Computed values

Compound & Case & Theory & Remark & P$_⊥$(mid-film)/P$_⊥$(bulk) [%] \\
\hline
short-circuited TiN(111)/ZrO$_2$(001)/TiN(111) capacitor with a polar Pca2_1 film and Ti-terminated electrodes & 8 cation planes thick, rock-salt TiN strained to fit the film, abrupt single-domain model, polarization counted from cubic fluorite, with 1/2 O added for each outermost cation at its top interface, polarized toward the top interface & r2SCAN+rVV10 & not checked against measurements & 89 \\
MoSi$_2$(110)/wz-ZnO(0001)/MoSi$_2$(110) stack in short circuit & thickness of 8 cation monolayers, tetragonal MoSi$_2$ clamped to the film in plane, abrupt single-domain approximation & r2SCAN+rVV10 & not checked against measurements; the electrode is strained by up to 5.6%; carriers spilled into the film in r2SCAN+rVV10, so barriers and fields reflect a pinned band edge, not the interface & 103 \\
CoAl(110)/wz-ZnO(0001)/CoAl(110) stack in short circuit & 8 cation planes thick, CsCl-type CoAl strained to fit the film, single domain & r2SCAN+rVV10 & not checked against measurements; an interface reacted; carriers spilled into the film in r2SCAN+rVV10, so barriers and fields reflect a pinned band edge, not the interface & 104 \\
wurtzite Ga$_{0.67}$Sc$_{0.33}$N(0001) film sandwiched between Al-terminated RuAl(001) electrodes under short-circuit conditions & 8 cation layers thick, ordered alloy with zigzag minority-cation chains, CsCl-type RuAl strained to match the film, abrupt interfaces, single domain & r2SCAN+rVV10 & not checked against measurements & 100 \\
a shorted capacitor of wurtzite AlN (0001) between Pt(111) electrodes & 8 cation planes thick, fcc Pt strained to fit the film, abrupt single-domain model, with 1/3 N added for each outermost cation at its top interface, polarized toward the top interface & r2SCAN+rVV10 & not checked against measurements; an electrode reconstructed & 99 \\
a shorted capacitor of polar (Pca21) Hf0.5Zr0.5O2 (001) between Ta-ended TaN(111) electrodes & 8 cation planes thick, ordered alloy, rock-salt TaN strained to fit the film, abrupt single-domain model, polarization counted from cubic fluorite, with 1/2 O removed and 1/2 F added for each outermost cation at its top interface, polarized toward the top interface & r2SCAN+rVV10 & not checked against measurements; an electrode reconstructed & 112 \\
wurtzite-phase Zn$_{0.67}$Mg$_{0.33}$O (0001) layer between two grounded N-terminated WN (0001) contacts & 8 cation layers thick, ordered alloy with zigzag minority-cation chains, NiAs-type WN strained to match the film, abrupt interfaces, single domain & r2SCAN+rVV10 & not checked against measurements; an electrode reconstructed; carriers spilled into the film in r2SCAN+rVV10, so barriers and fields reflect a pinned band edge, not the interface & 97 \\
shorted MIM capacitor with a wurtzite Al$_{0.67}$Sc$_{0.33}$N(0001) dielectric and Pt(111) electrodes & 8 cation planes thick, ordered alloy with zigzag chains of the rarer cation, fcc Pt strained to fit the film, single domain, with 1/3 F added for each outermost cation at its top interface, polarized toward the top interface & r2SCAN+rVV10 & not checked against measurements & 95 \\
polar o-phase (Pca21) Hf$_{0.5}$Zr$_{0.5}$O$_2$ (111) layer between two grounded Rh (111) contacts & 6 cation planes thick, ordered alloy, fcc Rh strained to fit the film, abrupt single-domain model, polarization counted from cubic fluorite, with 1 O added for each outermost cation at its top interface, polarized toward the top interface & r2SCAN+rVV10 & not checked against measurements & 127 \\
Ru(0001)/w-Al$_{0.67}$Sc$_{0.33}$N(0001)/Ru(0001) junction in short circuit & 8 cation planes thick, ordered alloy with zigzag chains of the rarer cation, hcp Ru strained to fit the film, abrupt single-domain model, with 1/3 N removed for each outermost cation at its top interface, polarized toward the top interface & r2SCAN+rVV10 & not checked against measurements & 98 \\
wurtzite Al$_{0.67}$Sc$_{0.33}$N(0001) film sandwiched between Ti-terminated TiN(111) electrodes under short-circuit conditions & 8 cation planes thick, ordered alloy with zigzag chains of the rarer cation, rock-salt TiN strained to fit the film, abrupt single-domain model, with 1/3 H added for each outermost cation at its top interface, polarized away from the top interface & r2SCAN+rVV10 & not checked against measurements; the electrode is strained by up to 5.6% & 106 \\
short-circuited TiN(111)/HfO$_2$(001)/TiN(111) capacitor with a polar Pca2_1 film and Ti-terminated electrodes & 8 cation planes thick, rock-salt TiN strained to fit the film, abrupt single-domain model, polarization counted from cubic fluorite, with 1/2 O removed and 1/2 F added for each outermost cation at its top interface, polarized away from the top interface & r2SCAN+rVV10 & not checked against measurements & 98 \\